[r²SCAN+rVV10] TiAl3(001) (I4/mmm) grown on Cr5B3(101) (I4/mcm), coincidence cell 2: W_sep = 4.99 J/m², shortest interfacial contact distance = 2.21 Å, work function difference (TiAl3 minus Cr5B3) = -0.588 eV
[r2SCAN meta-GGA] zeta-Ta4C3 (R-3m): B_0 = 303 GPa
[r²SCAN+rVV10] MoO3/WSi2N4 van der Waals heterostructure (remark: unreliable, as it has next to no gap): E_b = 19.2 meV/Å², interlayer separation = 2.85 Å
[r²SCAN+rVV10 with HSE06 band edges] Mo(110) (Im-3m) contact to ZnS(110) (F-43m) (remark: this method failed a lab check: a barrier's change between two metals on one substrate): electron Schottky barrier = 0.823 eV, hole Schottky barrier = 2.58 eV
[r²SCAN+rVV10] Im-3m W(110) on P42/nmc Nb4O5(100): W_sep = 4.00 J/m², shortest interfacial contact distance = 2.03 Å, work function difference (W minus Nb4O5) = 0.822 eV
[r²SCAN+rVV10 with HSE06 band edges] PbZrO3(001) (Pbam)/Ba2OTe(001) (P4/nmm): ΔE_v (PbZrO3 relative to Ba2OTe) = -1.29 eV, ΔE_c (PbZrO3 relative to Ba2OTe) = -0.171 eV
[r²SCAN+rVV10] GeI2/PtSe2 van der Waals heterostructure: E_b = 12.0 meV/Å², interlayer separation = 3.62 Å, interface dipole = -0.110 eV
[r²SCAN+rVV10 with HSE06 band edges] LiI(110) (Fm-3m)/Ba4Ta2O9(10-10) (P63/m): ΔE_v (LiI relative to Ba4Ta2O9) = 1.38 eV, ΔE_c (LiI relative to Ba4Ta2O9) = 0.739 eV